{"compound": "gaseous PH2(tBu)", "system": "name: (tert-butyl)phosphine", "method": "G0W0@ωB97X-D3(BJ)//ωB97X-D3(BJ)", "remark": "not checked against measurements", "negative of the energy of occupied level 10 relative to vacuum, counted from the highest, degenerate levels grouped [eV]": 20.5, "negative of the energy of occupied level 11 relative to vacuum, counted from the highest, degenerate levels grouped [eV]": 22.5, "negative of the energy of occupied level 12 relative to vacuum, counted from the highest, degenerate levels grouped [eV]": 25.7}
{"compound": "gaseous GeBr2I2", "system": "name: dibromodiiodogermane", "method": "G0W0@ωB97X-D3(BJ)//ωB97X-D3(BJ)", "remark": "not checked against measurements", "negative of the energy of occupied level 10 relative to vacuum, counted from the highest, degenerate levels grouped [eV]": 21.6, "negative of the energy of occupied level 11 relative to vacuum, counted from the highest, degenerate levels grouped [eV]": 22.2, "negative of the energy of occupied level 12 relative to vacuum, counted from the highest, degenerate levels grouped [eV]": 24.4, "negative of the energy of occupied level 13 relative to vacuum, counted from the highest, degenerate levels grouped [eV]": 25.0}
{"compound": "gaseous GeCl2(CO)", "system": "name: carbonyldichlorogermanium", "method": "G0W0@ωB97X-D3(BJ)//ωB97X-D3(BJ)", "remark": "not checked against measurements", "negative of the energy of occupied level 10 relative to vacuum, counted from the highest, degenerate levels grouped [eV]": 20.5, "negative of the energy of occupied level 11 relative to vacuum, counted from the highest, degenerate levels grouped [eV]": 24.3, "negative of the energy of occupied level 12 relative to vacuum, counted from the highest, degenerate levels grouped [eV]": 25.1, "negative of the energy of occupied level 13 relative to vacuum, counted from the highest, degenerate levels grouped [eV]": 36.7}